HSE06 predicts that trigonal TlSbTeO6 (P312) (+2% (0001) biaxial strain, out-of-plane dimension fixed) has a calculated band gap Eg of 2.62 eV.